Computed values

cubic InP [F-43m, #216], Na-on-In substitution by the study of a defect (r2SCAN, against HSE06's band edges, with one trapped carrier's self-interaction removed) → defect's formation energy in mid-gap, under the growth that favours it 2.42 eV
AgCr3O8 [C2/m, #12] by DFT (r2SCAN) → shear modulus 29 GPa, Young's modulus 75 GPa
MgZnTeSe [R3m, #160] by hybrid DFT (HSE06) → calculated band gap 2.53 eV
stannite Cu2ZnSiTe4(102) surface by r2SCAN+rVV10 → surface energy 0.53 J/m²